Calculated properties

| compound | space group | method | result |
|---|---|---|---|
| BaAcMnO4 | I4mm, no. 107 | r²SCAN+U | volume per atom 14.9 Å^3/atom |
| Cs3H2Br | P-3m1, no. 164 | r²SCAN+rVV10 | ab-plane hole mass 1.5 m₀; mh* (∥ c) 6.1 m₀ |